amorphous SiO₂ surface with an OH density of 4.1 nm⁻², tetrakis(dimethylamido)hafnium adsorbed on a full inhibitor layer of (dimethylamino)dimethyl(octyl)silane (bound by SiMe2(nOct)(NMe2) + H* → SiC10H23* + C2H7N; 2.8 per nm²), less one molecule per cell,, 1.45 nm² periodic slab model | HSE06-D3(BJ)//r²SCAN+rVV10 (remark: not checked against measurements; a better pose may have been missed; one patch of a glass that a learned potential made; the reference layer relaxed to a lower form; the slab has a lower form) | molecular adsorption energy (negative if bound) -0.85 eV
pristine TiN(100), tricarbonyl(cycloheptatriene)molybdenum adsorbed on a full inhibitor layer of bis(dimethylamino)dimethylsilane (bound by SiMe2(NMe2)2 → SiC4H12N* + C2H6N*; 1.1 per nm²), less one molecule per cell,, 1.78 nm² periodic slab model | optB88-vdW//r²SCAN+rVV10 (remark: not checked against measurements) | molecular adsorption energy (negative if bound) -1.92 eV
bare (0001) face of ruthenium, reaction Ru(EtCp)2 → C14H17Ru* + H* (by C-H scission; Ru(EtCp)2 = bis(ethylcyclopentadienyl)ruthenium) at a full inhibitor layer of 1-hexene (bound by BuCHCH2 → C6H11* + ½ H2; 4.4 per nm²), 1.57 nm² periodic slab model | optB88-vdW//r²SCAN+rVV10 (remark: not checked against measurements) | transition-state energy (relative to the separated reactants) 1.36 eV | activation barrier (from the adsorbed state) 2.41 eV | shift of the transition-state energy by the inhibitor (inhibited less uninhibited surface, each at its best site) 3.04 eV | reaction energy (from the separated reactants to the adsorbed products) 0.77 eV
amorphous HfO₂ surface with an OH density of 6.7 nm⁻², reaction Hf(NMe2)4 → HfC8H24N4(H)* (in which the surface's O-H bond parts, with what it took from the surface in brackets; Hf(NMe2)4 = tetrakis(dimethylamido)hafnium) at a full inhibitor layer of CF3C2H4SH (bound by CF3C2H4SH + OH* → C3H4SF3* + H2O; 3.3 per nm²), 1.19 nm² slab cell, gas phase at 10 Pa | transition-state theory on r²SCAN+rVV10 (remark: not checked against measurements; from a constrained structure, not a true saddle; one patch of a glass that a learned potential made; the product can fall back, so it assumes a further step that takes 1 s; with estimated vibrations) | log10 of the net rate per site in s⁻¹, ignoring competing reactions (150 °C) -4.9 | log10 of the net rate per site in s⁻¹, ignoring competing reactions (250 °C) -7.9 | log10 of the net rate per site in s⁻¹, ignoring competing reactions (350 °C) -10.0
bare W(110), full inhibitor layer of (tert-butyl)(dimethylamino)dimethylsilane (bound by SiMe2(tBu)(NMe2) → SiC8H20N* + ½ H2), 1.48 nm² cell, 2.0 molecules per nm² | r²SCAN+rVV10 (remark: this method missed its lab check on layers' densities and losses; its electronic state is in doubt) | mean reaction energy per molecule -1.40 eV
bare (111) face of copper, reaction [C2H3O2]* + Ru(PhEt)(Et-chd) → [C2H3O2]Ru(PhEt)* + Et-chd (Ru(PhEt)(Et-chd) = (1-ethyl-1,4-cyclohexadiene)(ethylbenzene)ruthenium) at a full inhibitor layer of acetic acid (bound by AcOH → C2H3O2* + ½ H2; 6.7 per nm²), less one molecule per cell,, 1.48 nm² slab cell, gas phase at 10 Pa | transition-state theory on rev-vdW-DF2//r²SCAN+rVV10 (remark: not checked against measurements; from a constrained structure, not a true saddle; the products lie above the transition state; with estimated vibrations) | log10 of the net rate per site in s⁻¹, ignoring competing reactions (150 °C) -15.8 | log10 of the net rate per site in s⁻¹, ignoring competing reactions (250 °C) -12.0 | log10 of the net rate per site in s⁻¹, ignoring competing reactions (350 °C) -9.4